r2SCAN+rVV10 on r2SCAN geometries gives interstitial W in amorphous HfO<sub>2</sub> (charge state +5, averaged over cells) (remark: not checked against measurements; a learned potential made the glass; a saddle is unconfirmed; a lower path may be missing) a barrier to migrate 10 Å from its lowest site of 6.81 eV. r2SCAN gives an extra K atom in amorphous Ta3N5 (charge +1, mean over cells) (remark: not checked against measurements; a learned potential made the glass; a lower path may be missing; the glass settles at the lowest site, which raises the barrier) a barrier to migrate 10 Å from its lowest site of 5.79 eV. PBEsol on r2SCAN geometries predicts that an extra Ge atom in amorphous SiOₓ with x = 1.5 (charge 0, mean over cells) (remark: not checked against measurements; the glass is a bond-switching model) has a barrier to migrate 10 Å from its lowest site of 2.30 eV. PBEsol on r2SCAN geometries predicts that interstitial Ag in amorphous Ga<sub>2</sub>O<sub>3</sub> (charge state +1, averaged over cells) (remark: not checked against measurements; a learned potential made the glass; a lower path may be missing) has a barrier to migrate 10 Å from its lowest site of 2.31 eV. DD-PBE0 on r2SCAN geometries predicts that an interstitial Pb in OSG (SiCOH) (a quarter of bridging linkages CH<sub>2</sub>) (charge state 0, averaged over cells) (remark: not checked against measurements; the glass is a bond-switching model; a lower path may be missing) has a barrier to migrate 10 Å from its lowest site of 2.09 eV. r2SCAN+rVV10 on r2SCAN geometries gives interstitial Ni in amorphous InGaZnO<sub>4</sub> (charge state +3, averaged over cells) (remark: not checked against measurements; a learned potential made the glass; an electronic state is unsure; charge or spin leaves the guest in some cells) a barrier to migrate 10 Å from its lowest site of 2.89 eV. PBEsol on r2SCAN geometries gives interstitial Mn in amorphous HfO<sub>2</sub> (charge state +2, averaged over cells) (remark: not checked against measurements; a learned potential made the glass) a barrier to migrate 10 Å from its lowest site of 2.72 eV. r2SCAN predicts that interstitial Ni in amorphous Nb<sub>2</sub>O<sub>5</sub> (charge state +2, averaged over cells) (remark: not checked against measurements; a learned potential made the glass) has a barrier to migrate 10 Å from its lowest site of 1.24 eV.